Calculated properties

| formula | space group | method | result |
|---|---|---|---|
| C28H16Cd2N4O8 | P-1 | r2SCAN+rVV10 | energy above the convex hull 205 meV per atom; cohesive energy E_c 5.41 eV atom⁻¹; density 2.13 g cm⁻³ |
| LaOSe | Cmce, No. 64 | DFT (r2SCAN) | incompressibility 88 GPa |